{"formula": "heavily boron-doped germanium (Fd-3m, 3.12% of sites substituted, 1.4×10²¹ cm⁻³)", "case": "periodic dopants in charge state q = 0, undoped lattice parameters from r2SCAN", "xc": "DFT (r2SCAN)", "mean stress-free linear lattice strain [%]": -0.983, "relative change in lattice parameter per unit dopant concentration [Å³]": -7.19}
{"formula": "Ge (Fd-3m) with Al on 0.781% of the Ge sites (3.4×10²⁰ cm⁻³)", "case": "periodic array of neutral dopants, at the undoped r2SCAN lattice", "xc": "DFT (r2SCAN)", "mean stress-free linear lattice strain [%]": 0.023, "relative change in lattice parameter per unit dopant concentration [Å³]": 0.68}
{"formula": "monoclinic β-Ga2O3 (C2/m) with 4.17% of the Ga atoms replaced by Mo (1.6×10²¹ cm⁻³)", "case": "periodic array of neutral dopants, site beside 6 O, at the undoped r2SCAN lattice", "xc": "DFT (r2SCAN)", "remark": "not checked against measurements", "mean stress-free linear lattice strain [%]": 0.383, "lattice strain along a if the cell were freed [%]": 0.425, "lattice strain along b if the cell were freed [%]": 0.499, "lattice strain normal to a and b if the cell were freed [%]": 0.224, "relative change in lattice parameter per unit dopant concentration [Å³]": 2.42, "theoretical lattice-strain contribution to the doping-induced band gap change [eV]": -0.089}
{"formula": "GaN (hexagonal, P63mc) with 6.25% Ge occupancy on the N site (2.7×10²¹ cm⁻³)", "case": "periodic dopants in charge state q = 0, undoped lattice parameters from r2SCAN", "xc": "DFT (r2SCAN)", "remark": "not checked against measurements", "mean stress-free linear lattice strain [%]": 1.648, "eigenstrain along the c axis [%]": 2.445, "lattice strain perpendicular to the c axis upon cell relaxation [%]": 1.249, "relative change in lattice parameter per unit dopant concentration [Å³]": 6.00, "theoretical lattice-strain contribution to the doping-induced band gap change [eV]": -0.371}
{"formula": "hexagonal 2H-MoSe2 (P63/mmc) with Se sites 1.56% occupied by P (5.0×10²⁰ dopants/cm³)", "case": "undoped r2SCAN+rVV10 cell shape and volume, layered bulk with periodically placed neutral dopants", "xc": "r2SCAN+rVV10", "remark": "not checked against measurements; rough, as the carriers share unlike valleys", "mean stress-free linear lattice strain [%]": -0.152, "eigenstrain along the c axis [%]": -0.617, "lattice strain perpendicular to the c axis upon cell relaxation [%]": 0.081, "relative change in lattice parameter per unit dopant concentration [Å³]": -3.00, "theoretical lattice-strain contribution to the doping-induced band gap change [eV]": -0.032}
{"formula": "Zr-doped SnO2 (P42/mnm, 3.12% of Sn sites substituted, 8.6×10²⁰ cm⁻³)", "case": "periodic dopants in charge state q = 0, undoped lattice parameters from r2SCAN", "xc": "DFT (r2SCAN)", "remark": "not checked against measurements", "mean stress-free linear lattice strain [%]": 0.074, "eigenstrain along the c axis [%]": 0.067, "lattice strain perpendicular to the c axis upon cell relaxation [%]": 0.078, "relative change in lattice parameter per unit dopant concentration [Å³]": 0.86, "theoretical lattice-strain contribution to the doping-induced band gap change [eV]": -0.026}
{"formula": "Si (Fd-3m) doped with 1.85 at.% substitutional Te (9.2×10²⁰ cm⁻³)", "case": "periodic dopants in charge state q = 0, undoped lattice parameters from r2SCAN", "xc": "DFT (r2SCAN)", "mean stress-free linear lattice strain [%]": 0.304, "relative change in lattice parameter per unit dopant concentration [Å³]": 3.31}
{"formula": "Mg-doped GaN (P63mc, 2.08% of Ga sites substituted, 9.2×10²⁰ cm⁻³)", "case": "periodic dopants in charge state q = 0, undoped lattice parameters from r2SCAN", "xc": "DFT (r2SCAN)", "remark": "not checked against measurements", "mean stress-free linear lattice strain [%]": 0.076, "eigenstrain along the c axis [%]": 0.073, "lattice strain perpendicular to the c axis upon cell relaxation [%]": 0.077, "relative change in lattice parameter per unit dopant concentration [Å³]": 0.83, "theoretical lattice-strain contribution to the doping-induced band gap change [eV]": -0.015}
{"formula": "crystalline InGaZnO4 (R3m) containing 4.9×10²⁰ cm⁻³ of substitutional Hf on 4% of the Ga positions", "case": "Ga and Zn ordered into distinct layers, neutral dopants in a periodic supercell, r2SCAN lattice constants of the pristine crystal", "xc": "DFT (r2SCAN)", "remark": "not checked against measurements", "mean stress-free linear lattice strain [%]": 0.208, "eigenstrain along the c axis [%]": 0.201, "lattice strain perpendicular to the c axis upon cell relaxation [%]": 0.212, "relative change in lattice parameter per unit dopant concentration [Å³]": 4.24, "theoretical lattice-strain contribution to the doping-induced band gap change [eV]": -0.024}
{"formula": "Hf-doped SnO2 (P42/mnm, 2.08% of Sn sites substituted, 5.7×10²⁰ cm⁻³)", "case": "periodic dopants in charge state q = 0, undoped lattice parameters from r2SCAN", "xc": "DFT (r2SCAN)", "remark": "not checked against measurements", "mean stress-free linear lattice strain [%]": 0.020, "eigenstrain along the c axis [%]": 0.006, "lattice strain perpendicular to the c axis upon cell relaxation [%]": 0.027, "relative change in lattice parameter per unit dopant concentration [Å³]": 0.35, "theoretical lattice-strain contribution to the doping-induced band gap change [eV]": -0.006}
{"formula": "hexagonal MoSe2 (2H, P63/mmc) with 12.5% Re occupancy of the Mo site (2.0×10²¹ Re atoms/cm³)", "case": "undoped r2SCAN+rVV10 cell shape and volume, layered bulk with periodically placed neutral dopants", "xc": "r2SCAN+rVV10", "remark": "not checked against measurements; rough, as the carriers share unlike valleys", "mean stress-free linear lattice strain [%]": -0.159, "eigenstrain along the c axis [%]": -0.438, "lattice strain perpendicular to the c axis upon cell relaxation [%]": -0.019, "relative change in lattice parameter per unit dopant concentration [Å³]": -0.79, "theoretical lattice-strain contribution to the doping-induced band gap change [eV]": -0.022}
{"formula": "Sc-doped InGaZnO4 (R3m, 25% of In sites substituted, 3.1×10²¹ cm⁻³)", "case": "Ga and Zn ordered into distinct layers, neutral dopants in a periodic supercell, r2SCAN lattice constants of the pristine crystal", "xc": "DFT (r2SCAN)", "remark": "not checked against measurements", "mean stress-free linear lattice strain [%]": -0.209, "eigenstrain along the c axis [%]": -0.178, "lattice strain perpendicular to the c axis upon cell relaxation [%]": -0.225, "relative change in lattice parameter per unit dopant concentration [Å³]": -0.68, "theoretical lattice-strain contribution to the doping-induced band gap change [eV]": 0.023}
{"formula": "β-phase Ga2O3 (C2/m) doped on Ga sites to Mo/(Mo + Ga) = 1.67 at.% (6.3×10²⁰ Mo atoms/cm³)", "case": "periodic array of neutral dopants, site beside 6 O, at the undoped r2SCAN lattice", "xc": "DFT (r2SCAN)", "remark": "not checked against measurements", "mean stress-free linear lattice strain [%]": 0.152, "lattice strain along a if the cell were freed [%]": 0.174, "lattice strain along b if the cell were freed [%]": 0.196, "lattice strain normal to a and b if the cell were freed [%]": 0.085, "relative change in lattice parameter per unit dopant concentration [Å³]": 2.39, "theoretical lattice-strain contribution to the doping-induced band gap change [eV]": -0.035}
{"formula": "Ce-doped InGaZnO4 (R3m, 11.1% of Ga sites substituted, 1.4×10²¹ cm⁻³)", "case": "Ga and Zn ordered into distinct layers, neutral dopants in a periodic supercell, r2SCAN lattice constants of the pristine crystal", "xc": "DFT (r2SCAN)", "remark": "not checked against measurements", "mean stress-free linear lattice strain [%]": 0.836, "eigenstrain along the c axis [%]": 0.742, "lattice strain perpendicular to the c axis upon cell relaxation [%]": 0.884, "relative change in lattice parameter per unit dopant concentration [Å³]": 6.14, "theoretical lattice-strain contribution to the doping-induced band gap change [eV]": -0.094}
{"formula": "W-doped SnO2 (P42/mnm, 2.08% of Sn sites substituted, 5.7×10²⁰ cm⁻³)", "case": "periodic dopants in charge state q = 0, undoped lattice parameters from r2SCAN", "xc": "DFT (r2SCAN)", "remark": "not checked against measurements", "mean stress-free linear lattice strain [%]": 0.087, "eigenstrain along the c axis [%]": 0.201, "lattice strain perpendicular to the c axis upon cell relaxation [%]": 0.030, "relative change in lattice parameter per unit dopant concentration [Å³]": 1.52, "theoretical lattice-strain contribution to the doping-induced band gap change [eV]": -0.035}
{"formula": "ZnO (P63mc) with Mo on 2.08% of the Zn sites (8.8×10²⁰ cm⁻³)", "case": "periodic array of neutral dopants, at the undoped r2SCAN lattice", "xc": "DFT (r2SCAN)", "remark": "not checked against measurements", "mean stress-free linear lattice strain [%]": 0.319, "eigenstrain along the c axis [%]": -0.012, "lattice strain perpendicular to the c axis upon cell relaxation [%]": 0.484, "relative change in lattice parameter per unit dopant concentration [Å³]": 3.62, "theoretical lattice-strain contribution to the doping-induced band gap change [eV]": -0.008}
{"formula": "InGaZnO4 (R3m) with Lu on 11.1% of the In sites (1.4×10²¹ cm⁻³)", "case": "crystal with Ga and Zn in separate layers, periodic array of neutral dopants, at the undoped r2SCAN lattice", "xc": "DFT (r2SCAN)", "remark": "not checked against measurements", "mean stress-free linear lattice strain [%]": 0.060, "eigenstrain along the c axis [%]": -0.175, "lattice strain perpendicular to the c axis upon cell relaxation [%]": 0.177, "relative change in lattice parameter per unit dopant concentration [Å³]": 0.44, "theoretical lattice-strain contribution to the doping-induced band gap change [eV]": -0.001}
{"formula": "InGaZnO4 (R3m) with Si on 25% of the In sites (3.1×10²¹ cm⁻³)", "case": "crystal with Ga and Zn in separate layers, periodic array of neutral dopants, at the undoped r2SCAN lattice", "xc": "DFT (r2SCAN)", "remark": "not checked against measurements", "mean stress-free linear lattice strain [%]": -1.024, "eigenstrain along the c axis [%]": -0.522, "lattice strain perpendicular to the c axis upon cell relaxation [%]": -1.274, "relative change in lattice parameter per unit dopant concentration [Å³]": -3.34, "theoretical lattice-strain contribution to the doping-induced band gap change [eV]": 0.106}
{"formula": "SnO2 (P42/mnm) with H on 1.56% of the O sites (8.6×10²⁰ cm⁻³)", "case": "periodic array of neutral dopants, at the undoped r2SCAN lattice", "xc": "DFT (r2SCAN)", "remark": "not checked against measurements", "mean stress-free linear lattice strain [%]": 0.198, "eigenstrain along the c axis [%]": 0.267, "lattice strain perpendicular to the c axis upon cell relaxation [%]": 0.163, "relative change in lattice parameter per unit dopant concentration [Å³]": 2.30, "theoretical lattice-strain contribution to the doping-induced band gap change [eV]": -0.072}
{"formula": "InGaZnO4 (R3m) with Al on 4% of the Ga sites (4.9×10²⁰ cm⁻³)", "case": "crystal with Ga and Zn in separate layers, periodic array of neutral dopants, at the undoped r2SCAN lattice", "xc": "DFT (r2SCAN)", "remark": "not checked against measurements", "mean stress-free linear lattice strain [%]": -0.059, "eigenstrain along the c axis [%]": -0.025, "lattice strain perpendicular to the c axis upon cell relaxation [%]": -0.077, "relative change in lattice parameter per unit dopant concentration [Å³]": -1.21, "theoretical lattice-strain contribution to the doping-induced band gap change [eV]": 0.006}
{"formula": "hexagonal 2H-WS2 (P63/mmc) with W sites 2% occupied by Nb (3.7×10²⁰ dopants/cm³)", "case": "undoped r2SCAN+rVV10 cell shape and volume, layered bulk with periodically placed neutral dopants", "xc": "r2SCAN+rVV10", "remark": "not checked against measurements", "mean stress-free linear lattice strain [%]": -0.046, "eigenstrain along the c axis [%]": -0.454, "lattice strain perpendicular to the c axis upon cell relaxation [%]": 0.158, "relative change in lattice parameter per unit dopant concentration [Å³]": -1.26, "theoretical lattice-strain contribution to the doping-induced band gap change [eV]": -0.026}
{"formula": "Bi-doped SnO2 (P42/mnm, 2.08% of Sn sites substituted, 5.7×10²⁰ cm⁻³)", "case": "periodic dopants in charge state q = 0, undoped lattice parameters from r2SCAN", "xc": "DFT (r2SCAN)", "remark": "not checked against measurements", "mean stress-free linear lattice strain [%]": 0.179, "eigenstrain along the c axis [%]": 0.210, "lattice strain perpendicular to the c axis upon cell relaxation [%]": 0.163, "relative change in lattice parameter per unit dopant concentration [Å³]": 3.11, "theoretical lattice-strain contribution to the doping-induced band gap change [eV]": -0.063}
{"formula": "Si3Ge:Ga (P-4m2, [Ga] = 2.5×10²⁰ cm⁻³, 2.08% of Ge sites)", "case": "ordered-alloy model, periodic arrangement of neutral dopant atoms, cell size and shape as in the undoped r2SCAN bulk", "xc": "DFT (r2SCAN)", "remark": "not checked against measurements", "mean stress-free linear lattice strain [%]": 0.004, "eigenstrain along the c axis [%]": 0.047, "lattice strain perpendicular to the c axis upon cell relaxation [%]": -0.018, "relative change in lattice parameter per unit dopant concentration [Å³]": 0.15, "theoretical lattice-strain contribution to the doping-induced band gap change [eV]": -0.003}
{"formula": "bismuth-doped 3C-SiC (F-43m) with [Bi_C] = 7.6×10²⁰ cm⁻³ (1.56% of that sublattice)", "case": "periodic dopants in charge state q = 0, undoped lattice parameters from r2SCAN", "xc": "DFT (r2SCAN)", "remark": "not checked against measurements", "mean stress-free linear lattice strain [%]": 0.618, "relative change in lattice parameter per unit dopant concentration [Å³]": 8.17, "theoretical lattice-strain contribution to the doping-induced band gap change [eV]": 0.012}